Zn2ZrTiO6 (space group R-3), R-3 order with 100% unlike pairs | LAK (remark: doubtful: it includes the strain energy of another functional's geometry) | ΔE vs. R3 order 5.993 meV/atom
AsAl2BN4 (space group Cm, #8), pressurized to 6 GPa | PET-OMAD-S (machine-learned potential) | atomic volume 9 Å³/atom
hafnium germanate (space group P-421m, #113) | PBE | average electron effective mass 0.40 m0
TaNbC2 (space group R-3m, #166), using the HfNbC2 cell parameters | PBE | N(E) within ~0.2 eV of E_F 0.365 states/eV per atom | mean Fermi velocity ⟨v_F⟩ 6.990 10⁵ m/s
tungsten disulfide (space group P63/mmc, #194) | PBE+D3(BJ) | lattice parameter a 3.154 Å | c 12.13 Å | ρ 7.882 g cm⁻³ | average nearest-neighbor distance 2.407 Å | minimum first-shell coordination distance d_min of S 2.407 Å | longest S–neighbour distance in the first coordination sphere 2.407 Å [expt.: a = 3.154, c = 12.362 Å (tungstenite), density = 7.5 g/cm³ (C7)]
Sb2I2F11 (space group C2, #5) | rev-vdW-DF2 | ΔE_f -2.0 eV atom⁻¹
Ge3Si (space group P-3m1) | GFN1-xTB (tight binding) (remark: doubtful: so small a gap may close between the k-points) | calculated energy band gap 0.0 eV
In4Al2N5P (space group Cm), +1.2% biaxial strain in the (001) plane | r2SCAN+rVV10 | N(E) within ~0.4 eV of E_F 0.052 states/eV per atom